## lone Sb adatom at a step of Ir(100) whose edge runs along a close-packed row
transition-state theory on r2SCAN+rVV10 results
remark: this method missed its lab check on barriers
k_hop,down per path (T = 25 °C): 4.1e-11 s⁻¹
k_hop,down per path (T = 100 °C): 1.6e-06 s⁻¹
k_hop,down per path (T = 250 °C): 0.26 s⁻¹
k_hop,down per path (T = 400 °C): 200 s⁻¹